crystal  system  method  remark  core-level Co 2p3/2 binding-energy shift (relative to the substrate's own line) [eV]
adsorbate-free Co(0001)  surface Co atom (bonded to 9 Co, and to 2 C of the adsorbate; 0.2 Å above the adsorbate-free surface's top heavy atom) beside the adsorbed product of the step ZnEt* → Zn* + Et* (earlier: ZnEt2 dissociates at its bond to Et), adsorption density 1.19 nm⁻²  RPBE ΔSCF on r2SCAN+rVV10 geometries  its lab check passed, but had no case like this; the product may have lower forms; about the mean of a spin-split line  -0.14